Simulation summary

## monoclinic Sc3NO3 (space group P2_1/m, #11), hydrogen atom occupying an oxygen lattice site (H_O) (site 3 of 3), 1 in 12
DFT (LDA) results
remark: doubtful: it includes the strain energy of another functional's geometry
energy of substitution: 5.38 eV

## Mg2LaSnGe, (100) film, about 9 Å thick, with Al for the outermost Mg
HISS results
vacuum work function: 3.31 eV

## orthorhombic GeO (germanium(II) oxide) (space group Imm2, #44)
rVV10 results
mean atomic volume: 19.8 Å³ per atom

## BaCu2Ga5 (space group Immm), (010) surface, 10.6 Å film
HSE12s results
computed bandgap energy: 0.00 eV

## rhombohedral Zn7S4Se3 (space group R3m, #160), phosphorus atom occupying a selenium lattice site (P_Se) (site 1 of 3), 1 in 9
r²SCAN+rVV10 results
energy of substitution: 1.99 eV

## PtSSe, sheet
GFN1-xTB (tight binding) results
computed largest energy gap near the Fermi level: 1.129 eV
computed electronic gap between occupied and empty levels: 1.129 eV

## hexagonal Mn3Cu4Ge2 (10-10) (space group P-62m, #189), 6.0 Å film
HISS results
computed bandgap energy: 0.00 eV

## tetragonal Pd3Ni3GeSi5 (space group P4mm, #99), platinum atom occupying a nickel lattice site (Pt_Ni) (site 2 of 3), 1 in 12
DFT-r2SCAN results
energy of substitution: -0.53 eV

## orthorhombic CdZn3S2Se2 (space group Amm2, #38)
PET-OMat-S (machine-learned potential) results
formation energy per atom: -0.70 eV per atom

## TiPt3, (100) film, about 8 Å thick, with Ni for the outermost Pt
DFT-PBEsol results
DOS within ~0.2 eV of EF: 1.093 states/eV per atom

## MoAl4 (space group I4/m)
DFT-PBEsol results
mean atomic volume: 15.1 Å³ per atom

## tetragonal CuSn4 (100) (space group P4/nbm, #125), 12.6 Å film
DFT-PBEsol results
remark: doubtful: this method may have relaxed the cell to another structure than the given one
specific surface energy: 0.68 J/m²

## rhombohedral Ru3PtAl4 (11-20) (space group R-3m, #166), 4.2 Å film
DFT-HSE06 results
remark: doubtful: it includes the strain energy of another functional's geometry
specific surface energy: 2.64 J/m²

## monoclinic Pt3Pd4Au (space group C2/m, #12)
HISS results
DOS within ~0.4 eV of EF: 0.971 states/eV per atom

## Sr3In4Al2 (space group C2/m), (010) surface, 4.9 Å film
r²SCAN+D3(BJ)-ATM results
DOS within ~0.2 eV of EF: 0.510 states/eV per atom

## tetragonal Ag9Zn2Al (space group P4/mmm, #123), neutral silver vacancy (V_Ag) (site 1 of 4), 24-atom cell, from the pure elements
DFT-r2SCAN results
formation energy E_f: 0.67 eV

## enargite-type Cu3SbS4, tantalum atom occupying an antimony lattice site (Ta_Sb), 1 in 4
DFT-HSE06 results
remark: doubtful: it includes the strain energy of another functional's geometry
energy of substitution: -2.76 eV

## monoclinic TiCoNi2Si2 (space group P2_1/m, #11), neutral titanium-on-silicon antisite (Ti_Si) (7-fold site), 24-atom cell, from the pure elements
DFT (LDA) results
remark: doubtful: it includes the strain energy of another functional's geometry
formation energy E_f: 1.15 eV

## orthorhombic BaCaMgTe3 (space group Cmcm, #63), neutral calcium-on-magnesium antisite (Ca_Mg), 36-atom cell, from the pure elements
r²SCAN+D3(BJ) results
formation energy E_f: -0.68 eV

## hexagonal HfCoSn (space group P-62c, #190), neutral tin-on-cobalt antisite (Sn_Co) (10-fold site), 36-atom cell
DFT-PBEsol results
DOS within ~0.4 eV of EF: 0.439 states/eV per atom

## monoclinic Al6NAsSb4 (space group C2, #5)
SevenNet-l3i5+D3(BJ) (machine-learned potential) results
bulk modulus: 64 GPa

## hexagonal ZrMo2N3 (space group P6_3/mcm, #193), boron atom occupying a nitrogen lattice site (B_N), 5.56% B
DFT-r2SCAN results
DOS within ~0.4 eV of EF: 0.414 states/eV per atom

## CrGaSe3 (space group P21/m), sheet, 1 layer
r²SCAN+rVV10 results
remark: doubtful
average electron effective mass: 1.06 m0

## tetragonal YGaAl6N8 (space group P-42m, #111), scandium atom occupying an yttrium lattice site (Sc_Y), 1 in 4
DFT-r2SCAN results
computed largest energy gap near the Fermi level: 3.218 eV
computed electronic gap between occupied and empty levels: 3.218 eV